Computed values

r2SCAN on r2SCAN+rVV10 geometries gives reacted W(NtBu)2(NMe2)2 (turned into C12H31N4OW (with OH from the slab, on Hf and O)) on hydroxylated m-HfO₂(1̄11) slab with 2.3 singly coordinated and 2.3 bridge-bonded OH groups per nm² of surface (at a coverage of 0.57/nm²) (remark: other products may be lower) a shift of the vacuum level by the adsorbate (relative to the adsorbate-free surface) of -0.69 eV.